DFT results

- Hf2TiNbGa2 [P-4m2]: r2SCAN K0 134 GPa